Simulation summary

ZnCo$_5$Ta$_2$B$_2$ (space group P4/mbm)
functional: DFT (r2SCAN)
density of states at the Fermi level: 0.50 per eV per atom

Au<sub>4</sub>Bi (space group Imma, no. 74)
functional: DFT (r2SCAN)
density of states at the Fermi level: 0.29 per eV per atom

La<sub>2</sub>HfPd<sub>9</sub> (space group P4/mmm, no. 123)
functional: DFT (r2SCAN)
density of states at the Fermi level: 0.22 per eV per atom

YZrSe<sub>3</sub> (space group C2, no. 5)
functional: r²SCAN+rVV10
density of states at the Fermi level: 0.47 per eV per atom